Simulation summary

| crystal | space group | system | functional | refractive index at 589 nm with excitons |
|---|---|---|---|---|
| BeC2 | P42/mnm | - | evGW+BSE | 2.470 |
| MgZn3O4 | P-43m | at 6 GPa | HSE06+BSE | 2.094 |
| Ga2MgSiN4 | I-42m | - | G0W0+BSE | 2.235 |
| GaAlP2 | R3m | at 3 GPa | HSE06+BSE | 3.324 |